Simulation summary

r²SCAN with spin–orbit coupling gives Ba3TiS5 (I4/mcm) a SOC-induced valence-band spin splitting of 0.00 meV, a coefficient α of the SOC-induced valence-band spin splitting of 0.00 eV Å, a spin splitting ΔCB of 0.00 meV and a k-linear conduction-band spin-splitting coefficient of 0.00 eV Å.
r²SCAN with spin–orbit coupling gives K2CdZrO4 (P2/m) a SOC-induced valence-band spin splitting of 0.00 meV, a coefficient α of the SOC-induced valence-band spin splitting of 0.00 eV Å, a spin splitting ΔCB of 0.00 meV and a k-linear conduction-band spin-splitting coefficient of 0.00 eV Å.
r²SCAN with spin–orbit coupling gives LiBaLuSe3 (Cmcm) a SOC-induced valence-band spin splitting of 0.00 meV, a coefficient α of the SOC-induced valence-band spin splitting of 0.00 eV Å, a spin splitting ΔCB of 0.00 meV and a k-linear conduction-band spin-splitting coefficient of 0.00 eV Å.
r²SCAN with spin–orbit coupling gives Rb2LiAlH6 (P-3m1) a SOC-induced valence-band spin splitting of 0.00 meV, a coefficient α of the SOC-induced valence-band spin splitting of 0.00 eV Å, a spin splitting ΔCB of 0.00 meV and a k-linear conduction-band spin-splitting coefficient of 0.00 eV Å.
r²SCAN with spin–orbit coupling predicts that C8H21NO3Se (P-1) has a SOC-induced valence-band spin splitting of 0.00 meV, a coefficient α of the SOC-induced valence-band spin splitting of 0.00 eV Å, a spin splitting ΔCB of 0.00 meV and a k-linear conduction-band spin-splitting coefficient of 0.00 eV Å.
r²SCAN with spin–orbit coupling gives Ca3AlN3 (P63/m) a SOC-induced valence-band spin splitting of 0.00 meV, a coefficient α of the SOC-induced valence-band spin splitting of 0.00 eV Å, a spin splitting ΔCB of 0.00 meV and a k-linear conduction-band spin-splitting coefficient of 0.00 eV Å.
r²SCAN with spin–orbit coupling gives K3Tl3PbO8 (R-3m) a SOC-induced valence-band spin splitting of 0.00 meV, a coefficient α of the SOC-induced valence-band spin splitting of 0.00 eV Å, a spin splitting ΔCB of 0.00 meV and a k-linear conduction-band spin-splitting coefficient of 0.00 eV Å.
r²SCAN with spin–orbit coupling gives KLi4AlO4 (P2_1/c) a SOC-induced valence-band spin splitting of 0.00 meV, a coefficient α of the SOC-induced valence-band spin splitting of 0.00 eV Å, a spin splitting ΔCB of 0.00 meV and a k-linear conduction-band spin-splitting coefficient of 0.00 eV Å.